With r²SCAN, we obtain for LaBiIn$_2$O$_6$ (Pmn2$_1$) an energy of mixing from LaInO3 and BiInO3 in the Pnma structure of 5.197 meV/atom.